According to DFT (r2SCAN), orthorhombic V12Rh3Pt [Pmmm] has a B0 of 235 GPa.

According to DFT (r2SCAN), orthorhombic HfNb2Si [Cmcm] has an average Bader volume per Hf atom of 16.1 Å3, an average Bader volume per Nb atom of 18.4 Å3 and an average Bader volume per Si atom of 19.4 Å3.

According to DFT (r2SCAN), Rb3OsO5 [Cmcm] has an energy separation to the next valence band of the same spin of 0.00 eV.

According to r²SCAN+U, cubic Mg6CrO8 [Fm-3m] has an average QTAIM charge of Mg of 1.75 e, an average QTAIM charge of Cr of 2.04 e and an average QTAIM charge of O of -1.57 e.

According to DFT (r2SCAN), orthorhombic La5Sn4 [Pnma] has a formation energy per atom of -0.9 eV per atom.

According to DFT (r2SCAN), In7Sn [Fm-3m] has a Sn 5p electron count per atom (filled states) of 2.3 and an occupied Sn 5p band centre relative to EF of -3.03 eV.

At the r²SCAN+rVV10 level, monoclinic C2H2N4O3 [P2_1/c] shows a b-axis electron effective mass of 3.3 m₀, an effective mass mn* for electrons 4° away from the a axis of 10 m₀ and an electron effective mass at 4° from c* of 27 m₀.

At the DFT (r2SCAN) level, Ni9AlSi2 [P4/mmm] shows a spontaneous magnetization of 0.13 T and a DOS spin polarization at EF of -75 %.

According to hybrid DFT (HSE06), RbAg2MnCl6 [P-1] has a magnitude of the largest Mn magnetic moment within atomic spheres of 4.47 μB, a magnitude of the largest Ag magnetic moment within atomic spheres of 0.21 μB and a magnitude of the largest Cl magnetic moment within atomic spheres of 0.10 μB.

According to r²SCAN+rVV10, tetragonal La3RhSe2 [I4/mmm] has a width of the hyperbolic frequency range of 0.07 eV and a mean interband ε″ (800–2500 nm) of 8.6.

According to r²SCAN+rVV10, monoclinic Ba4AuI2Cl [P2/m] has a Cl 3p electron count per atom (filled states) of 5.8 and an occupied Cl 3p band centre relative to EF of -6.54 eV.

According to DFT (r2SCAN), monoclinic Ba2NpF8 [C2/m] has a NN Np–F separation of 2.17 Å and a NN Ba–F separation of 2.62 Å.